Simulation summary

H6MnNaSr2 (Fm-3m) was studied in r²SCAN, where its Mn 3d orbital occupancy per atom equals 6.4, its occupied Mn 3d band centre relative to the VBM equals -0.49 eV, its H 1s orbital occupancy per atom equals 1.5 and its occupied H 1s band centre relative to the VBM equals -4.29 eV.
Within r²SCAN, rhombohedral ZrSb(PO$_{4}$)$_{3}$ (No. 161) is found to have a P 3p orbital occupancy per atom of 1.0, an occupied P 3p band centre relative to the VBM of -5.15 eV, an O 2p orbital occupancy per atom of 5.0 and an occupied O 2p band centre relative to the VBM of -2.82 eV.
rhombohedral Mg$_{2}$Cu$_{9}$In (No. 166) was studied in r²SCAN, where its Cu 3d orbital occupancy per atom equals 9.8, its occupied Cu 3d band centre relative to E$_{F}$ equals -3.16 eV, its In 5s orbital occupancy per atom equals 1.4, its occupied In 5s band centre relative to E$_{F}$ equals -5.63 eV, its In 5p orbital occupancy per atom equals 2.7 and its occupied In 5p band centre relative to E$_{F}$ equals -3.48 eV.
monoclinic C$_{28}$H$_{22}$CuF$_{12}$N$_{8}$OP$_{2}$ (No. 5) was studied in r²SCAN+rVV10, where its O 2p orbital occupancy per atom equals 5.1, its occupied O 2p band centre relative to the VBM equals -4.87 eV, its N 2p orbital occupancy per atom equals 3.3, its occupied N 2p band centre relative to the VBM equals -4.51 eV, its H 1s orbital occupancy per atom equals 0.6 and its occupied H 1s band centre relative to the VBM equals -6.25 eV.
Within r²SCAN+rVV10, monoclinic C$_{14}$H$_{10}$Cl$_{2}$N$_{2}$ (No. 14) is found to have a Cl 3p orbital occupancy per atom of 5.1 and an occupied Cl 3p band centre relative to the VBM of -3.59 eV.
tetragonal HfTi$_{2}$PdN (No. 123) was studied in r²SCAN, where its N 2p orbital occupancy per atom equals 4.1 and its occupied N 2p band centre relative to E$_{F}$ equals -5.53 eV.
BaRhCu (P-6m2) was studied in r²SCAN, where its Ba 5p orbital occupancy per atom equals 6.0, its occupied Ba 5p band centre relative to E$_{F}$ equals -13.15 eV, its Rh 4d orbital occupancy per atom equals 8.9, its occupied Rh 4d band centre relative to E$_{F}$ equals -1.49 eV, its Cu 3d orbital occupancy per atom equals 9.7 and its occupied Cu 3d band centre relative to E$_{F}$ equals -2.84 eV.
tetragonal Sr$_{2}$CuGaO$_{3}$S (No. 129) was studied in r²SCAN, where its Cu 3d orbital occupancy per atom equals 9.8, its occupied Cu 3d band centre relative to the VBM equals -2.06 eV, its Ga 4s orbital occupancy per atom equals 0.5, its occupied Ga 4s band centre relative to the VBM equals -7.59 eV, its Ga 4p orbital occupancy per atom equals 0.8 and its occupied Ga 4p band centre relative to the VBM equals -5.09 eV.
Within r²SCAN, monoclinic CsMoO$_{2}$(NO$_{3}$)$_{3}$ (No. 5) is found to have an O 2p orbital occupancy per atom of 4.5 and an occupied O 2p band centre relative to the VBM of -2.82 eV.
Within r²SCAN, monoclinic ScTa(PO$_{4}$)$_{2}$(SO$_{4}$) (No. 9) is found to have a S 3p orbital occupancy per atom of 1.2, an occupied S 3p band centre relative to the VBM of -7.01 eV, an O 2p orbital occupancy per atom of 4.9 and an occupied O 2p band centre relative to the VBM of -3.20 eV.
Ni6InSi (P4/mmm) was studied in r²SCAN, where its Si 3p orbital occupancy per atom equals 3.0 and its occupied Si 3p band centre relative to E$_{F}$ equals -5.07 eV.
monoclinic C$_{2}$H$_{4}$N$_{8}$O$_{2}$Zn (No. 15) was studied in r²SCAN+rVV10, where its Zn 3d orbital occupancy per atom equals 10, its occupied Zn 3d band centre relative to the VBM equals -3.61 eV, its C 2p orbital occupancy per atom equals 2.5, its occupied C 2p band centre relative to the VBM equals -5.70 eV, its O 2p orbital occupancy per atom equals 5.1 and its occupied O 2p band centre relative to the VBM equals -3.44 eV.
Sc4NiRh2Pt (R-3m) was studied in r²SCAN, where its Sc 3d orbital occupancy per atom equals 1.8, its occupied Sc 3d band centre relative to E$_{F}$ equals -2.64 eV, its Ni 3d orbital occupancy per atom equals 8.9, its occupied Ni 3d band centre relative to E$_{F}$ equals -2.13 eV, its Rh 4d orbital occupancy per atom equals 8.4 and its occupied Rh 4d band centre relative to E$_{F}$ equals -2.84 eV.
orthorhombic TlUSbO$_{6}$ (No. 74) was studied in r²SCAN, where its Tl 6s orbital occupancy per atom equals 1.9, its occupied Tl 6s band centre relative to the VBM equals -2.98 eV, its Tl 6p orbital occupancy per atom equals 0.4, its occupied Tl 6p band centre relative to the VBM equals -2.30 eV, its U 6d orbital occupancy per atom equals 1.7 and its occupied U 6d band centre relative to the VBM equals -3.34 eV.
Within r²SCAN, KCo2Se2 (I4/mmm) is found to have a K 3p orbital occupancy per atom of 6.0, an occupied K 3p band centre relative to the VBM of -15.04 eV, a Co 3d orbital occupancy per atom of 7.7, an occupied Co 3d band centre relative to the VBM of -2.47 eV, a Se 4p orbital occupancy per atom of 4.9 and an occupied Se 4p band centre relative to the VBM of -4.00 eV.
monoclinic C$_{10}$H$_{16}$Cl$_{5}$Cu$_{3}$N$_{4}$Se$_{2}$ (No. 15) was studied in r²SCAN+rVV10, where its N 2p orbital occupancy per atom equals 2.6, its occupied N 2p band centre relative to the VBM equals -7.36 eV, its H 1s orbital occupancy per atom equals 0.6, its occupied H 1s band centre relative to the VBM equals -7.49 eV, its Cu 3d orbital occupancy per atom equals 9.8 and its occupied Cu 3d band centre relative to the VBM equals -1.09 eV.
orthorhombic Y$_{3}$Sb$_{2}$S (No. 71) was studied in r²SCAN+rVV10, where its Y 4d orbital occupancy per atom equals 2.0, its Sb 5s orbital occupancy per atom equals 1.5, its occupied Sb 5s band centre relative to E$_{F}$ equals -9.86 eV, its Sb 5p orbital occupancy per atom equals 3.9, its occupied Sb 5p band centre relative to E$_{F}$ equals -2.95 eV and its S 3p orbital occupancy per atom equals 4.7.
Within r²SCAN, DyCuOSe (P4/nmm) is found to have a Se 4p orbital occupancy per atom of 4.9 and an occupied Se 4p band centre relative to the VBM of -3.69 eV.
Within r²SCAN, tetragonal ScTaGe (No. 139) is found to have a Ge 4p orbital occupancy per atom of 3.3 and an occupied Ge 4p band centre relative to E$_{F}$ of -2.82 eV.
rhombohedral LaPdAgIn (No. 160) was studied in r²SCAN, where its Ag 4d orbital occupancy per atom equals 9.7, its occupied Ag 4d band centre relative to E$_{F}$ equals -5.07 eV, its In 5s orbital occupancy per atom equals 1.2, its occupied In 5s band centre relative to E$_{F}$ equals -5.81 eV, its In 5p orbital occupancy per atom equals 2.3 and its occupied In 5p band centre relative to E$_{F}$ equals -2.09 eV.
Within r²SCAN+U, cubic Na$_{3}$Co(CO$_{3}$)$_{2}$Cl (No. 203) is found to have a Co 3d orbital occupancy per atom of 7.2, an occupied Co 3d band centre relative to the VBM of -2.51 eV, a C 2p orbital occupancy per atom of 1.4, an occupied C 2p band centre relative to the VBM of -6.46 eV, an O 2p orbital occupancy per atom of 4.9 and an occupied O 2p band centre relative to the VBM of -3.58 eV.
tetragonal YIr$_{2}$Ga$_{2}$ (No. 139) was studied in r²SCAN, where its Ga 4p orbital occupancy per atom equals 2.4 and its occupied Ga 4p band centre relative to E$_{F}$ equals -3.37 eV.
Within r²SCAN, Tl8Pb (I4/mmm) is found to have a Pb 6p orbital occupancy per atom of 2.1 and an occupied Pb 6p band centre relative to E$_{F}$ of -2.39 eV.
Within r²SCAN, orthorhombic Sc$_{5}$NiPd$_{2}$ (No. 55) is found to have a Sc 3d orbital occupancy per atom of 1.8, an occupied Sc 3d band centre relative to E$_{F}$ of -1.79 eV, a Ni 3d orbital occupancy per atom of 8.9, an occupied Ni 3d band centre relative to E$_{F}$ of -2.37 eV, a Pd 4d orbital occupancy per atom of 9.3 and an occupied Pd 4d band centre relative to E$_{F}$ of -3.66 eV.